Computed values

## InAlO3 (#160)
PBE results
bulk modulus: 180 GPa

## FeCo3PtNi3 (#99)
PET-OMat-S (machine-learned potential) results
bulk modulus: 157 GPa